Cl-terminated Si(111) (one Cl per surface Si atom), recoil ejection of SiCl from the surface, kick 25° from the outward normal at a random open azimuth to the group SiCl as a whole, which has 3 Si-Si bonds to the surface and whose Si lies 2.06 Å below the highest atom, 1.15 nm² cell at 0 K, one trajectory after a recoil of 9.819 eV
functional: r²SCAN molecular dynamics
restoring force on SiCl at 115.02 fs: 1.17 eV/Å
restoring force on SiCl at 142.56 fs: 0.76 eV/Å
restoring force on SiCl at 176.41 fs: 0.18 eV/Å
restoring force on SiCl at 214.72 fs: 0.03 eV/Å